DFT results

Pt on Si's site next to Se on Si's site in diamond cubic Si (Fd-3m) (charge 0, spin 1, about C3v symmetry, nucleus: Si with 4 Si at 2.36 Å, 5.94 Å from the atom with the most spin, mean of 6 alike) was studied in r²SCAN on HSE06 geometries (remark: the ground state is unsure; sensitive to the k-mesh; rough, as it's sensitive to the k-mesh; the isotropic part lacks core polarization), where its isotropic ²⁹Si hyperfine coupling a equals -21.8 MHz and its axial ²⁹Si hyperfine coupling b (A∥ = a + 2b) equals -2.24 MHz.
Within DD-PBE0 on HSE06 geometries, Cl incorporated on the C sublattice neighboring P incorporated on the Si sublattice in 4H-SiC (4H polytype, charge +1, spin 1/2, on the hexagonal site of C and the hexagonal site of Si, about Cs symmetry, nucleus: Si with 3 C at 1.83 Å and 1 Cl at 2.46 Å, with the most spin) (remark: the isotropic part lacks core polarization) is found to have an isotropic ²⁹Si hyperfine coupling a of -89.2 MHz and an axial ²⁹Si hyperfine coupling b (A∥ = a + 2b) of -41.4 MHz.
Within DD-PBE0 on HSE06 geometries, vanadium incorporated on the Si sublattice in β-Si3N4 (P63/m, no. 176) (charge 0, spin 1/2, about Cs symmetry, nucleus: Si with 4 N at 1.71 to 1.74 Å, 3.01 Å from the atom with the most spin) (remark: the isotropic part lacks core polarization) is found to have an isotropic ²⁹Si hyperfine coupling a of -24.5 MHz and an axial ²⁹Si hyperfine coupling b (A∥ = a + 2b) of -1.61 MHz.